When TiNb4Te2Se6 (space group P63/mmc, no. 194) is calculated with DFT-r2SCAN (remark: the magnetic order is undecided), the net spin moment is 0.00 μB per atom.
When Al2SiSe (space group I-42d, no. 122) is calculated with DFT-r2SCAN, the modulus of rigidity is 36 GPa and the Young's modulus E is 91 GPa.
We ran r2SCAN+rVV10 on NbWS5 (space group Pmn21, no. 31) and found that its E_form is -0.92 eV atom⁻¹.
When the HfMn3Rh4 (111) surface (space group Im-3m, no. 229) is calculated with DFT-r2SCAN, the specific surface energy is 2.38 J/m².
When SnGe5Si (space group Cc, no. 9) is calculated with DFT-r2SCAN, the net spin moment is 0.00 μB per atom.
When CuCoScF7 (space group P-1, no. 2) is calculated with r2SCAN+U, the largest atom-resolved magnetic moment is 2.64 μB, the magnetization is 0.02 T and the energy gain of the FM state over the most stable alternative spin configuration is -16 meV per magnetic atom.
When the Ti3BO (001) surface (space group Pnma, no. 62) is calculated with DFT-r2SCAN, the work function φ is 3.28 eV.
We ran DFT-r2SCAN on BaBe6Si2P2 (space group C2/m, no. 12) and found that its ρ is 3.13 g/cm³, its E_coh is 3.90 eV atom⁻¹ and its density of states at the Fermi level is 0.149 per eV per atom.
We ran DFT-r2SCAN on LiNbO3-type FeScO3 and found that its maximum altermagnetic splitting ΔE_max is 0.13 eV, its average altermagnetic spin splitting is 0.025 eV and its energy of the lowest non-altermagnetic order relative to the lowest altermagnetic order is 73.5 meV per magnetic atom.
When Ge3SiTe5 (space group P21/c, no. 14) is calculated with DFT-r2SCAN, the V/N is 32.4 Å³/atom.
When ZnAlN (space group P3m1, no. 156) is calculated with DFT-r2SCAN, the E_form is -1.03 eV atom⁻¹.
We ran DFT-PBEsol on Ni9Ge (space group P4/m) and found that its E_form is -0.11 eV atom⁻¹.
When ordered Mg0.25Zn0.75S (space group R-3, no. 148) is calculated with DFT-r2SCAN, the bulk modulus is 70 GPa.
When BaY2WTe6 (space group P63/m, no. 176) is calculated with DFT-r2SCAN, the E_form is -1.16 eV atom⁻¹.
When TiPt3Sb5 (space group P63/mmc, no. 194) is calculated with r2SCAN+rVV10, the E_form is -0.27 eV atom⁻¹.
We ran DFT-r2SCAN on phosphoryl nitride (space group P-6, no. 174) and found that its r2SCAN-calculated ε_inf is 2.74.
When the W2MoSi3 (111) surface (space group P4/nmm, no. 129) is calculated with DFT-r2SCAN, the specific surface energy is 2.48 J/m².
When Mn11Pb2As6 (space group P-3m1, no. 164) is calculated with DFT-r2SCAN, the largest atom-resolved magnetic moment is 4.30 μB, the magnetization is 0.00 T, the magnitude of the spin polarization at the Fermi level is 0.00 % and the energy gain of the FM state over the most stable alternative spin configuration is -262 meV per magnetic atom.
We ran r2SCAN+rVV10 on TiTa2O7 (space group I-4m2, no. 119) and found that its E_form is -3.17 eV atom⁻¹.
We ran DFT-r2SCAN on the (100) surface of Zr3Co2Pd2Sn3 (space group I-4m2) and found that its work function φ is 4.23 eV.
When Ga3VO6 (space group C2/m, no. 12) is calculated with r2SCAN+U, the ρ is 5.75 g/cm³ and the formation energy ΔEcp relative to the most competing phases is 75 meV atom⁻¹.
We ran r2SCAN+rVV10 on LaTiSbS6 (space group P21/m, no. 11) and found that its calculated smallest valence-to-conduction band separation at the same k-point is 0.71 eV.
We ran DFT-r2SCAN on La2HfO4 (space group Pmm2) and found that its V/N is 17.7 Å³/atom.
We ran DFT-r2SCAN on AgInI2 (space group I4/mcm, no. 140) and found that its ρ is 5.83 g/cm³, its formation energy ΔEcp relative to the most competing phases is 56 meV atom⁻¹ and its E_coh is 2.36 eV atom⁻¹.
We ran r2SCAN+rVV10 on magnesium telluride (space group P-3m1, no. 164) and found that its modulus of rigidity is 9 GPa and its Young's modulus E is 24 GPa.
When Zr4N5 (space group Cmcm) is calculated with DFT-r2SCAN, the net spin moment is 0.00 μB per atom.
We ran r2SCAN+U on AlV2O4 (space group C2/m) and found that its net spin moment is 0.00 μB per atom.
When HfTa2Se4 (space group Pnnm) (start: HSE06) is calculated with G0W0@HSE06 with spin-orbit coupling, the G0W0 class margin is 0.76 eV, the E_inv (G0W0, negative for inverted bands) is 0.76 eV and the lasting inversion energy E_inv at the G_0W_0 level is 0.76 eV.
We ran r2SCAN+rVV10 on MgAl2TeSe3 (space group Pnma, no. 62) and found that its net spin moment is 0.00 μB per atom.
We ran DFT-r2SCAN on YGaO2 (space group P21/m, no. 11) and found that its ρ is 5.07 g/cm³, its formation energy ΔEcp relative to the most competing phases is 272 meV atom⁻¹, its E_coh is 5.76 eV atom⁻¹ and its density of states at the Fermi level is 0.09 per eV per atom.
When CuMoO2 (space group R-3m) is calculated with r2SCANh, the E_form is -1.29 eV atom⁻¹.
We ran DFT-r2SCAN on B5C2 (space group C2, no. 5) and found that its modulus of rigidity is 291 GPa and its Young's modulus E is 639 GPa.